B2GP-PLYP-D3(BJ)//ωB97X-D3(BJ) run on gas-phase DEA reaction SO(OH)2 + e⁻ → S(OH)2 + O⁻, parent molecule: sulfurous acid (remark: not checked against measurements) finished: thermochemical threshold energy at 0 K = 3.49 eV
r²SCAN molecular dynamics run on monolayer of MoS2, then modified (S replaced by O: 2.9 per nm²), recoil ejection of MoO from the surface, kick along the outward normal to the group MoO as a whole with ligands that it shared with its neighbours, which has 4 Mo-S, 1 Mo-O and 2 O-Mo bonds to the surface and whose Mo lies 1.66 Å below the highest atom, 1.40 nm² cell at 0 K, one trajectory after a recoil of 19.29 eV finished: largest displacement in the slab (as the MoO2 comes clear) = 3.68 Å